DFT results

Calculations on InGeTe3 [P-31m] with r²SCAN+rVV10 yield an elastic tensor component C11 of 78.4 GPa, an elastic tensor component C12 of 25.5 GPa, an elastic tensor component C13 of 10.2 GPa, an elastic tensor component C33 of 28.2 GPa, an elastic tensor component C44 of 8.4 GPa and an elastic tensor component C15 of 2.2 GPa.

Calculations on monoclinic Ca3Ce2ThN6 [#12] with DFT-HSE06 yield a calculated Eg (direct) of 2.35 eV, a calculated Eg^SOC of 2.14 eV and a calculated direct gap Eg,dir with spin-orbit coupling included of 2.14 eV.

Calculations on monoclinic Rb2Cr4O13 [#14] with r²SCAN + SOC yield a valence-band spin-splitting energy of 0.00 meV, an α (VB spin splitting) of 0.00 eV Å, a conduction-band spin splitting Δc of 0.00 meV and a CB spin-splitting coefficient α of 0.00 eV Å.

With DFT-r2SCAN, we obtain for orthorhombic Ba3Ga8 [#71] a shear modulus of 31.4 GPa, a modulus of elasticity in tension of 76.5 GPa, a lateral contraction ratio ν of 0.22, a ρ_calc of 5.67 g/cm^3, a B of 44.1 GPa and a universal anisotropic index of 0.21.

With DFT-r2SCAN, we obtain for orthorhombic La3Ru3Al [#63] a 3p orbital population per Al atom (occupied states) of 1.9 and a DOS-weighted average of E − EF over occupied Al 3p states of -2.56 eV.

Calculations on Sc2ZrGa2 [P4/mbm] with DFT-r2SCAN yield a local magnetic moment on Sc of 0.22 μB and a local magnetic moment on Zr of 0.61 μB.

With DFT-r2SCAN, we obtain for tetragonal Sc2NiZn [#123] a L* (CIELAB colour) of 71, a redness (a*) of 1, a yellowness (b*) of -1 and a CIE 1976 a,b chroma of 2.

With DFT-r2SCAN, we obtain for triclinic AgInCr2O8·2H2O [#2] a Vzz(Ag) of 8.77 ×10²¹ V/m², an electric field gradient asymmetry η at the silver nucleus of 0.80, a Vzz(In) of 1.05 ×10²¹ V/m², an electric field gradient asymmetry η at the indium nucleus of 0.91, a magnitude of the In quadrupole coupling constant of 19.6 MHz and a highest NQR transition frequency for In of 3.03 MHz.

With DFT-HSE06, we obtain for CaMgAu4 [C2/m] a calculated band gap of 0.00 eV.

Calculations on tetragonal La2Au4InSi3 [#115] with DFT-r2SCAN yield an elastic tensor component C11 of 157 GPa, an elastic tensor component C12 of 58.6 GPa, an elastic tensor component C13 of 96.4 GPa, an elastic tensor component C33 of 145 GPa, an elastic tensor component C44 of 44.3 GPa and an elastic tensor component C66 of 44.5 GPa.

With DFT-HSE06, we obtain for rhombohedral Rh2Te3 [#167] a calculated Eg^SOC of 0.00 eV.

Calculations on FePd6Ag [P4/mmm] with DFT-r2SCAN yield an interband part of Im ε(ω) at a photon energy of 0.5 eV of 39, an interband part of Im ε(ω) at a photon energy of 0.75 eV of 43, an interband part of Im ε(ω) at a photon energy of 1 eV of 47, an interband part of Im ε(ω) at a photon energy of 1.25 eV of 42, an interband part of Im ε(ω) at a photon energy of 1.5 eV of 34 and an interband part of Im ε(ω) at a photon energy of 2 eV of 23.

With r²SCAN+U+rVV10, we obtain for monoclinic NiMn5O12 [#12] a mean Bader charge on nickel atoms of 1.54 e, a mean Bader charge on manganese atoms of 1.99 e and a mean Bader charge on oxygen atoms of -0.96 e.

Calculations on monoclinic Y6Ga2S [#14] with DFT-r2SCAN yield a mean Y Bader volume of 22.9 Å³, a mean Ga Bader volume of 39.7 Å³ and a mean S Bader volume of 26.7 Å³.

With DFT-r2SCAN, we obtain for tetragonal La5Pd2Ge [#140] a Fermi-level DOS projected onto La 5d orbitals (per eV per La atom) of 0.94, a Fermi-level DOS projected onto La 4f orbitals (per eV per La atom) of 0.098, a Fermi-level DOS projected onto Pd 4d orbitals (per eV per Pd atom) of 0.15, a Fermi-level DOS projected onto Ge 4s orbitals (per eV per Ge atom) of 0.030 and a Fermi-level DOS projected onto Ge 4p orbitals (per eV per Ge atom) of 0.22.

Calculations on Na5MnS4 [Pmmn] with DFT-r2SCAN yield a magnetization M of 0.40 μB/atom.